Calculated properties

Calculations on monoclinic Zn2Be2NaP3 (C2/m, no. 12) with HSE06 (remark: doubtful: it includes the strain energy of another functional's geometry) yield a ΔE_mix vs. R-3m NaBe4P3 and R-3m NaZn4P3 of 87.56 meV/atom.
With HSE06, we obtain for monoclinic Zn3BeNaP3 (Cm, no. 8) (remark: doubtful: it includes the strain energy of another functional's geometry) a ΔE_mix vs. R-3m NaBe4P3 and R-3m NaZn4P3 of 43.27 meV/atom.